Simulation summary

PdTl6O2 in P-31m | hybrid DFT (HSE06) | formation energy -0.24 eV per atom
Li2SiF6 in P-3m1 | DFT (r2SCAN) | formation energy -3.28 eV per atom; vs expt.: Li2SiF6 (P321): formation enthalpy = -2880 kJ/mol (298.15 K)
CaI3(SCN) in Pmn21 | DFT (r2SCAN) | formation energy -0.61 eV per atom
Sr2MgMoN4 in Pnma | DFT (PBEsol) | formation energy -1.00 eV per atom
KLaTi2O6 in R3 | DFT (r2SCAN) | formation energy -3.31 eV per atom
LiCaRhH6 in F-43m | DFT (r2SCAN) | formation energy -0.58 eV per atom
Ti2NbIn in Fm-3m | DFT (r2SCAN) | formation energy -0.15 eV per atom
LiGaF4 in P2/c | DFT (r2SCAN) | formation energy -3.01 eV per atom
BaPdSn3 in I4mm | DFT (r2SCAN) | formation energy -0.67 eV per atom
PdCuH2 in R-3m | DFT (r2SCAN) | formation energy 0.06 eV per atom
BaMg2P2 in I4/mmm | DFT (r2SCAN) | formation energy -1.10 eV per atom
Cs4HgTeF4 in P-1 | rev-vdW-DF2 | formation energy -2.15 eV per atom